First-principles data

## HfNiGe [P63mc]
DFT-r2SCAN results
cell length a: 4.065 angstrom
cell parameter along the c axis: 6.469 angstrom
mass per unit volume: 11.12 g/cm^3
average nearest-neighbour interatomic distance: 2.484 angstrom
minimum nearest-neighbour distance: 2.437 angstrom

## intermetallic ZrIr2Pd [P4/mmm], Ir_Zr^0 defect, 32-atom cell
r2SCAN+SOC results
electronic density of states near the Fermi level (within about 0.4 eV): 0.808 states/eV per atom

## SrCu2O3 [Cmmm]
HISS results
electronic density of states near the Fermi level (within about 0.4 eV): 0.221 states/eV per atom

## ScRhAs (scandium rhodium arsenide) [P31m], P_As defect (next to 6 Rh and 3 Sc), 1 in 9
mBEEF results
remark: doubtful: the cell isn't fully relaxed
substitution energy: -0.2 eV

## KAuS3 [C2/c]
DFT-HSE06 results
calculated widest gap in the density of states around EF: 2.740 eV
calculated occupied-unoccupied gap: 2.740 eV

## intermetallic Mn2Pt5Zn [Pbam], (100) slab, 8.1 Å film
MACE-MPA-0 (machine-learned potential) results
specific surface energy: 1.9 J/m^2

## intermetallic SrCa3Cu4 [P3m1]
r2SCAN+rVV10 results
electronic density of states near the Fermi level (within about 0.4 eV): 0.579 states/eV per atom

## intermetallic Mg3Y3AuCu2 [P31m], Au_Cu^0 defect, 27-atom cell, from the pure elements
MACE-MPA-0 (machine-learned potential) results
defect formation energy: -1.4 eV

## intermetallic MgSc3Ir2, (110) slab, about 9 Å thick (on the ordered crystal's own axes)
DFT (LDA) results
workfunction: 3.3 eV

## Sn5Te7 (tin telluride) [P-3m1]
LDA (VWN) results
electronic density of states near the Fermi level (within about 0.4 eV): 0.545 states/eV per atom

## NbPd2, (110) film, about 9 Å thick
DFT-HSE06 results
electronic density of states near the Fermi level (within about 0.2 eV): 0.506 states/eV per atom

## VPt3S4Se4 [Pm], two-dimensional (2D) nanosheet, 2 layers
HSE06+D3 results
average nearest-neighbour interatomic distance: 2.394 angstrom
geometric thickness (center to center of the outermost atoms): 8.646 angstrom
average layer spacing d_avg: 5.529 angstrom

## intermetallic Pd2In [C2/m], B_i^0 defect, 36-atom cell, Pd-rich
DFT-PBEsol results
defect formation energy: 0.9 eV

## SrNiSi2 (strontium nickel silicide), (11-20) slab, about 10 Å thick (on the ordered crystal's own axes), with Pt for the outermost Ni
DFT-HSE06 results
remark: doubtful
electronic density of states near the Fermi level (within about 0.2 eV): 0.294 states/eV per atom

## BaAg3In [I4mm], (100) surface, 5.0 Å film
DFT-r2SCAN results
specific surface energy: 0.6 J/m^2

## KNa2Au3P2 (potassium sodium gold phosphide) [R-3m]
vdW-DF-cx results
average electron effective mass: 0.24 m_0